Fm-3m Co2MnSi(211) on P63/mmc Co(10-10); r²SCAN+rVV10; work of separation: 5.40 J/m²; shortest distance across: 2.37 Å; contact potential: -0.544 eV
SnTe(110) [Fm-3m] on a CuGaSe₂(110) [I-42d] substrate; r²SCAN+rVV10; work of separation: 0.404 J/m²; shortest distance across: 2.68 Å; interface dipole: -0.497 eV
Re(10-10) [P6₃/mmc] on a BaS(100) [Fm-3m] substrate; r²SCAN+rVV10 (remark: this method failed a lab check: work of separation); work of separation: 1.74 J/m²
P6/mmm LaZn5(10-10) on Pm-3m NiAl(110); r²SCAN+rVV10; work of separation: 2.33 J/m²; shortest distance across: 2.37 Å; contact potential: -0.686 eV
Ir(110) [Fm-3m] on a Ti₂O(01-11) [P-3m1] substrate; r²SCAN+rVV10; work of separation: 5.04 J/m²; shortest distance across: 2.38 Å; contact potential: 1.31 eV
SrS(100) [Fm-3m] on an InF₃(11-20) [R-3c] substrate; r²SCAN+rVV10; work of separation: 0.795 J/m²; shortest distance across: 2.36 Å; interface dipole: -1.76 eV
KZnF₃(100) [Pm-3m] on a WS₂(0001) [P6₃/mmc] substrate; r²SCAN+rVV10; work of separation: 0.442 J/m²; shortest distance across: 2.74 Å; interface dipole: 0.292 eV
TiSi₂(010) [Cmcm] on a Na₂Se(110) [Fm-3m] substrate, coincidence cell 2; r²SCAN+rVV10 (remark: this method failed a lab check: work of separation); work of separation: 0.695 J/m²
BiCuS₂(100) [Pnma] on a Tb₂O₂Te(102) [I4/mmm] substrate; r²SCAN+rVV10; work of separation: 1.02 J/m²; shortest distance across: 2.78 Å; interface dipole: 0.383 eV
MoP₂(010) [Cmc2₁] on a Cr₅B₃(112) [I4/mcm] substrate; r²SCAN+rVV10; work of separation: 3.65 J/m²; shortest distance across: 1.94 Å; contact potential: -0.119 eV
Au(111) [Fm-3m] on an Ag₂BaGeS₄(110) [I-42m] substrate, coincidence cell 3; r²SCAN+rVV10 (remark: this method failed a lab check: work of separation); work of separation: 1.02 J/m²
NbP(103) [I4₁md] on an IrGe(001) [Pnma] substrate; r²SCAN+rVV10; work of separation: 2.16 J/m²; shortest distance across: 2.31 Å; contact potential: 0.229 eV
CoSi(111) [P2₁3] on an UN₂(111) [Fm-3m] substrate; r²SCAN+rVV10 (remark: this method failed a lab check: work of separation); work of separation: 3.14 J/m²
CuInS₂(101) [I-42d] on an AlInAs₂(100) [P-4m2] [zincblende (110)] substrate; r²SCAN+rVV10; work of separation: 1.07 J/m²; shortest distance across: 2.30 Å; interface dipole: 0.116 eV
P63/mmc AuSn(10-10) on I-42d AgInSe2(101); r²SCAN+rVV10 (remark: this method failed a lab check: work of separation); work of separation: 0.822 J/m²
FeCo(110) [Pm-3m] on a Pb(110) [Fm-3m] substrate; r²SCAN+rVV10; work of separation: 1.89 J/m²; shortest distance across: 2.71 Å; contact potential: 1.14 eV